When CsAu in Pm-3m (-1.2% uniaxial strain along [001]) is calculated with PBEsol+D3, the hole mass (harmonic mean over directions) is 0.114 m_e.
We ran PW91 on cristobalite-like BPO4 (under 3 GPa pressure) (remark: doubtful) and found that its hole mass (harmonic mean over directions) is 2.278 m_e.
We ran GLLB-SC on GaAlN2 in P3m1 (on the lattice of InAlN2) and found that its hole mass (harmonic mean over directions) is 0.614 m_e.
We ran MS2 on cubic CeO2 (biaxially strained by -1.5% in the (001) plane) (remark: doubtful) and found that its hole mass (harmonic mean over directions) is 1.381 m_e.
We ran PBEsol on Na2O in Fm-3m (remark: doubtful) and found that its hole mass (harmonic mean over directions) is 4.786 m_e.
We ran PBE+D4 on trigonal AlBN2 in P3m1, No. 156 and found that its hole mass (harmonic mean over directions) is 0.824 m_e.
When trigonal ScInGaN3 in P3m1, No. 156 is calculated with r2SCAN, the hole mass (harmonic mean over directions) is 0.667 m_e.
When tetragonal Al3P2Sb in I-4m2, No. 119 is calculated with PBEsol (remark: doubtful), the hole mass (harmonic mean over directions) is 0.272 m_e.
We ran PBEsol on tetragonal ScInN2 in P-4m2, No. 115 (biaxially strained by -1% in the (001) plane) and found that its hole mass (harmonic mean over directions) is 1.063 m_e, its shear modulus (Hill average) is 42.86 GPa, its Young's modulus (Hill average) is 117.1 GPa, its elastic constant C11 is 238.1 GPa and its elastic constant C12 is 75.61 GPa.
We ran PBEsol on tetragonal InGaB2N4 in I-4, No. 82 and found that its hole mass (harmonic mean over directions) is 1.077 m_e, its shear modulus (Hill average) is 150.1 GPa, its Young's modulus (Hill average) is 374.3 GPa, its elastic constant C11 is 440.1 GPa and its elastic constant C12 is 155.5 GPa.
When tetragonal ScAl2N3 in I-4m2, No. 119 is calculated with LDA (remark: doubtful), the hole mass (harmonic mean over directions) is 1.723 m_e.
When cubic BAs in F-43m (+1.5% uniaxial strain along [111]) is calculated with LDA, the hole mass (harmonic mean over directions) is 0.230 m_e.
When cubic diamond (C) ((001) biaxial strain, ε∥ = +1.6%, ε⊥ = 0) is calculated with PBEsol, the hole mass (harmonic mean over directions) is 0.322 m_e, the energy relative to the unstrained cell is 8.362 meV/atom and the mean in-plane stress, positive in tension is 18.27 GPa. Experiment gives unstrained C (diamond, Fd-3m) a hole mass of 0.75 m_e (Hall effective mass).
When CaAl2Si2-type BaMg2As2 is calculated with PBEsol, the hole mass (harmonic mean over directions) is 0.256 m_e.
We ran GLLB-SC on rhombohedral MgZnSe2 in R-3m, No. 166 (remark: doubtful) and found that its hole mass (harmonic mean over directions) is 0.608 m_e.
When half-Heusler HfPtGe is calculated with r2SCAN, the hole mass (harmonic mean over directions) is 0.310 m_e.